Computed values

[r2SCAN+rVV10] As5RuSi2Sn (#99): atomic volume = 20.5 Å^3/atom
[GGA-PBEsol] Ac2CoN2 (#139), (101) surface plane: E_vac − E_F = 2.44 eV
[r²SCAN] GaNbO6W (#113): magnetic moment per atom = 0.00 μB per atom
[r²SCAN] Al3HfSi (#137): formation energy per atom = -0.33 eV per atom
[r²SCAN] CoCuF8 (#15): shear modulus μ = 13 GPa, modulus of elasticity = 34 GPa
[r2SCAN+rVV10] Ni2S5Y2 (#143): maximum atomic magnetic moment μ_max = 1.27 μ_B, saturation magnetisation μ_0M_s = 0.00 T, unsigned degree of spin polarisation at E_F = 100 %
[r2SCAN+rVV10] Ga2MoO6 (#13): formation energy per atom = -2.09 eV per atom
[r²SCAN] Cu2Mg2O3 (P-4m2): atomic volume = 10.0 Å^3/atom